Computed values

At the PBEsol level, ordered Ta0.5Nb0.5 (1 0 0) in P21/m, #11 (11.2 Å thin film) shows a density of states within about 0.2 eV of the Fermi energy of 1.276 states/eV per atom.
According to MACE-MPA-0 (machine-learned potential), Mg2SnSiO6 in R3, #146 has a heat of formation of -2.5 eV per atom.
In experiments on GaP (sphalerite, F-43m), the formation enthalpy is -24.4 kcal/mol, or -0.529 eV/atom (298 K, dissociation pressure). At the PBEsol level, wurtzite GaP in P63mc (remark: doubtful: it includes the strain energy of another functional's geometry) shows a heat of formation of -0.4 eV per atom.
At the MACE-MPA-0+D3(BJ) (machine-learned potential) level, MnBi2Se2Te2 in R3m, #160 shows a bulk modulus K of 41 GPa.
When InP (F-43m) is measured, the formation enthalpy is -88.7 kJ/mol (298 K). At the LDA level, InP (remark: doubtful: it includes the strain energy of another functional's geometry) shows a heat of formation of -0.2 eV per atom.
At the AM05 level, a sheet of ScSbSe2Te in R3m (1 layer) (remark: doubtful) shows a VBM depth below vacuum of 5.9 eV.
At the WC level, HfZrN2 in P-3m1 shows a density of states within about 0.4 eV of the Fermi energy of 0.263 states/eV per atom.
At the LDA level, a 2D form of 3R-MoSe2 (thickness 1 layer) (remark: doubtful) shows an effective mass of electrons of 0.57 m_e.
According to PBE, SnSi3C2Ge2 (11-20) in P3m1, #156 (7.3 Å thin film) has an average distance from each atom to its closest neighbor of 2.024 Å, a geometric slab thickness excluding atomic radii of 6.859 Å and a minimum interatomic distance of 1.806 Å.
According to PBE+D3(BJ), the P_{Te} defect (next to 3 Pd) in PdPtTe2 in R3m, #160 (1/14 substitution) has a substitution energy of 0.7 eV.
At the PBEsol level, C15 TaV2 in Fd-3m (remark: doubtful) shows a density of states within about 0.4 eV of the Fermi energy of 1.004 states/eV per atom.
At the HSE06 level, the In_{Sc}^0 defect in ScInAl2N4 in P3m1, #156 (periodic cell with 32 atoms) shows a computed largest Eg near the Fermi energy of 2.578 eV and a computed ε(lowest unoccupied) − ε(highest occupied) of 2.578 eV.
According to PBEsol, ordered In0.5Al1.5O3 in R3, #146 has an effective mass of electrons of 0.34 m_e.
According to PBEsol, ReTe2 (1 1 0) in Pa-3, #205 (4.6 Å thin film) has an E_vac − EF of 4.4 eV.
At the LDA level, a 2D form of Bi2Sb4Te9 in C2/m, #12 (thickness 1 layer) shows a conduction band minimum below the vacuum level of 4.5 eV.
At the LDA level, the v_{Ge}^0 defect (site 4 of 5) in Ge5Si7 in P3m1, #156 (periodic cell with 36 atoms) shows a computed ε(lowest unoccupied) − ε(highest occupied) of 0.000 eV.
According to PBE, AgCuCl2 in P3m1, #156 has a lowest zone-center optical phonon frequency (negative if imaginary) of 23.17 cm-1.
At the SCAN level, Al2In2GaAs5 in Pm, #6 (remark: doubtful: it includes the strain energy of another functional's geometry) shows a ΔE_mix vs. R3m In4GaAs5 and R3m Al4GaAs5 of 6.536 meV per atom.
According to PBE, TiNi4As2 in P42/mnm (remark: doubtful: it includes the strain energy of another functional's geometry) has a heat of formation of -0.4 eV per atom.
According to PBE, B2 CoFe (1 1 0) in Pm-3m, #221 (10.0 Å thin film) has an E_vac − EF of 4.9 eV.
According to PBEsol, the Mo_{Mn} defect (next to 4 Co and 4 Mn) in inverse Heusler Mn2CoGe (1/16 substitution) (remark: doubtful) has a substitution energy of 0.5 eV.
According to PBE, L11 PtAg (11-20) in R-3m, #166 (5.6 Å thin film) (remark: doubtful) has a density of states within about 0.2 eV of the Fermi energy of 0.565 states/eV per atom.
According to r2SCAN, Cd2HgS2Se (0 1 0) in Cm, #8 (4.1 Å thin film) has an average distance from each atom to its closest neighbor of 2.487 Å, a geometric slab thickness excluding atomic radii of 2.764 Å and a minimum interatomic distance of 2.462 Å.
According to PBEsol, Zr3CN in R-3 has an a of 5.653 Å and a c of 15.79 Å.